C5A3 (Ca₅Al₆O₁₄), (110) surface
functional: r2SCAN
ionization energy: 5.82 eV

AlHf4N3 [P63/mmc]
functional: r2SCAN
formation energy from the elements: -1.54 eV/atom

Mn₁₂Fe₁₇ [I4̄3m, #217]
functional: r2SCAN
net spin moment: 1.58 μ_B/atom

CsYTe₃O₈ [R3̄, #148]
functional: r2SCAN+rVV10
net spin moment: 0.00 μ_B/atom